YAgTe$_{2}$ (space group P3m1, #156) by r2SCAN+rVV10 → ab-plane hole mass 0.71 m₀, hole effective mass along c 0.35 m₀